Calculated properties

When silicon (Si) [No. 227] (under [100] uniaxial compressive stress) is calculated with r²SCAN, the change in volume when compressed to 24% strain is -9.4 % and the change in volume when compressed to 26% strain is -10.3 %.
When gallium nitride (GaN) [No. 186] (WZ, [10-10] tension, other σ_ij = 0) is calculated with r²SCAN, the ΔV/V_0 at 15% tensile strain is 8.7 %, the ΔV/V_0 at 17.5% tensile strain is 10.7 %, the ΔV/V_0 at 20% tensile strain is 13.1 % and the ΔV/V_0 at 22.5% tensile strain is 19.5 %.
We ran r²SCAN on diplatinum silicide (Pt2Si) [No. 139] (tensile axis ∥ [110], all other σ_ij = 0) and found that its ΔV/V_0 at 1% tensile strain is 0.4 %, its ΔV/V_0 at 1.75% tensile strain is 0.7 % and its ΔV/V_0 at 2.1% tensile strain is 0.8 %.
When tantalum (Ta) [No. 229] (biaxial tension, ε_xx = ε_yy, σ_zz = 0, z ⊥ (110)) is calculated with r²SCAN, the ΔV/V_0 at 0.8% biaxial strain is 0.7 %, the ΔV/V_0 at 2% biaxial strain is 1.8 %, the ΔV/V_0 at 4% biaxial strain is 3.2 % and the ΔV/V_0 at 6% biaxial strain is 4.4 %.